First-principles data

r2SCAN meta-GGA gives cubic Ni₃Ga₇ (Im3̄m) a density of 7.54 g/cm³, an energy above competing phases of 12 meV/atom, a cohesive energy of 3.69 eV/atom and a states at Fermi level of 0.21 per eV per atom.
r2SCAN meta-GGA predicts that Si (Ia-3) has a shear modulus of 74 GPa and a Young's modulus of 175 GPa. As measured, Si (Fd-3m) has a shear modulus of 66.2 GPa. As measured, Si (diamond cubic, Fd-3m) has a Young's modulus of 179 GPa (298 K).
r²SCAN+rVV10 gives Zn(NO3)2 (R-3) a shear modulus of 16 GPa and a Young's modulus of 42 GPa.
r2SCAN meta-GGA predicts that hexagonal CsNaO₂ (P6₃/mmc) has a net moment of 0.00 μB per atom.
r2SCAN meta-GGA predicts that cubic Rb₂NbSbO₆ (Fm3̄m) has a net moment of 0.00 μB per atom.
r²SCAN+D3 gives H3P2OBr3 (Cm) a volume of 20.7 Å³ per atom.
DFT (PBE) predicts that monoclinic Cs₃AcI₆ (P2₁/c) has a net moment of 0.00 μB per atom.
r2SCAN meta-GGA gives PdPtCu2 (Fm-3m) a calculated band gap of 0.00 eV.
r²SCAN+rVV10 predicts that tetragonal Cs₄I₃F (I4̄m2) has a density of 4.44 g/cm³, an energy above competing phases of 35 meV/atom and a cohesive energy of 3.09 eV/atom.
r²SCAN+U+rVV10 gives Pb2MnNbO6 (Cm) a calculated band gap of 1.10 eV.
r²SCAN+rVV10 predicts that cubic Fr₂LiOs(CN)₆ (Fm3̄m) has a volume of 19.0 Å³ per atom.
r2SCAN meta-GGA predicts that orthorhombic Ba₂HfReO₆ (Pmma) has a largest atomic moment of 1.28 μB, a magnetisation of 0.00 T and a lead of parallel spins over the best other order of -274 meV per magnetic atom.
r2SCAN meta-GGA predicts that monoclinic Na₂B₄O₆(C₂O₄) (Pm) has a volume of 15.2 Å³ per atom.
r2SCAN meta-GGA gives BiMg2AlSe5 (P3m1) an energy of formation of -1.04 eV per atom.
r2SCAN meta-GGA gives monoclinic LiNiSi₂O₆ (C2/c) a density of 3.68 g/cm³, an energy above competing phases of 65 meV/atom and a cohesive energy of 5.65 eV/atom.
DFT (PBE) predicts that CsKHfTe3 (Cmcm) has a calculated least direct gap of 2.02 eV.
r2SCAN meta-GGA gives hexagonal KGdF₄ (P6̄) (remark: the magnetic order is undecided) a largest atomic moment of 6.90 μB, a magnetisation of 0.97 T and a lead of parallel spins over the best other order of 0.0 meV per magnetic atom.
r2SCAN meta-GGA predicts that SrFe2Ge2 (C2/m) has a density of 6.13 g/cm³, an energy above competing phases of 92 meV/atom, a cohesive energy of 4.04 eV/atom and a states at Fermi level of 0.38 per eV per atom.
r²SCAN+U gives tetragonal CoMn₂O₄ (I4₁/a) an energy of formation of -1.83 eV per atom.
r2SCAN meta-GGA predicts that tetragonal MnFe₂N (I4/mmm) has an energy of formation of -0.24 eV per atom.
r²SCAN+rVV10 gives LaI2Br (P-1) (no spin) a density of 5.37 g/cm³ and a cohesive energy of 4.08 eV/atom.
r2SCAN meta-GGA predicts that Zr5Bi3 (P63/mcm) has a density of 9.38 g/cm³, an energy above competing phases of 35 meV/atom, a cohesive energy of 4.80 eV/atom and a states at Fermi level of 0.68 per eV per atom.
a learned potential, harmonic, on a structure that the potential relaxed and DFT didn't gives Cd3SnAs2Te2 (Pmc21) a lowest optical phonon at Γ (negative if imaginary) by a learned potential of 15 cm⁻¹, a highest phonon at Γ without the LO shift by a learned potential of 238 cm⁻¹, a lowest phonon among the waves that double the cell (negative if imaginary) by a learned potential of 12 cm⁻¹, a most imaginary phonon (negative, or 0 if there is none) by a learned potential of 0 cm⁻¹, a top of the phonon spectrum by a learned potential of 242 cm⁻¹ and a mean phonon frequency by a learned potential of 123 cm⁻¹.
r²SCAN+rVV10 gives cubic MnRhTe (F4̄3m) a net moment of 1.37 μB per atom.